DFT results

Formula, Space group, Functional, Density of states at the Fermi level [per eV per atom]
Ga3Sn4, C2/m, DFT (r2SCAN), 0.45